r2SCAN meta-GGA run on Hg6SSe2Te3 [P3m1], neutral Se vacancy (site 2 of 2), 36-atom cell finished: calculated E_gap (HOMO-LUMO) = 0.000 eV
PBE+D3(BJ) run on Ga₂Hg₂Se₃Te [P3m1] finished: DOS near EF (about ±0.4 eV) = 0.429 states/eV per atom
r2SCAN meta-GGA run on ThSiO₄ (thorium silicate), thin film exposing the (110) face, approximately 13 Å thick, with S on the outermost O sites finished: electron affinity (EA) = 3.67 eV
vdW-DF-C09 run on AuP₃Zn [C2/m], Zn-site Al, with 25% aluminum finished: DOS near EF (about ±0.4 eV) = 0.262 states/eV per atom
RPBE run on zircon-type ZrSiO₄, (110) surface plane, 9.4 Å thick film finished: γ_surf = 1.02 J m⁻²
PBEsol+D3(BJ) run on theta-Al₂Cu [I4/mcm], (100) surface plane, 6.0 Å thick film (remark: doubtful: it includes the strain energy of another functional's geometry) finished: γ_surf = 2.02 J m⁻²
DFT-LDA run on KSe₂Ti [R3m], (11-20) surface plane, 7.5 Å thick film finished: work function φ = 2.52 eV
MACE-MPA-0 (machine-learned potential) run on rock-salt hafnium nitride, neutral Hf-site vacancy, N-rich case, periodic cell with 32 atoms finished: E_f = -1.72 eV
SevenNet-0 (machine-learned potential) run on MgZn5O6 [R3], neutral O vacancy (site 3 of 4), 24-atom cell, from the pure elements finished: E_f = 4.56 eV
Stillinger-Weber (force field) run on S₄TeZn₅ [I-4m2] (remark: without LO-TO splitting) finished: highest Γ-point phonon frequency = 457 1/cm
DFT-LDA run on Cd2SSe [Pmn21], (100) surface, 8.3 Å film finished: mean nearest-neighbor separation = 2.479 Å, extent of the slab's atomic coordinates along the surface normal = 6.848 Å, separation of the closest pair of atoms = 2.425 Å
GGA-PBE run on beta-lead(II) fluoride, (111) surface plane, 17.0 Å thick film (remark: doubtful: it includes the strain energy of another functional's geometry) finished: γ_surf = 0.17 J m⁻²